At the DD-PBE0 on HSE06 geometries level, the Zr-S pair (Zr_Hf–S_O) in monoclinic hafnium oxide in P21/c (charge -1, spin 1/2, on the O site with 3 Hf at a mean 2.08 Å, about C1 symmetry, nucleus: Hf with 7 O at 2.05 to 2.27 Å, 3.16 Å from the atom with the most spin) (remark: hardly checked against measurements for such a metal; the isotropic part lacks core polarization) shows a ¹⁷⁷Hf isotropic hyperfine parameter a_iso of -13.9 MHz and a ¹⁷⁷Hf anisotropic hyperfine parameter b (A∥ = a + 2b) of 3.61 MHz.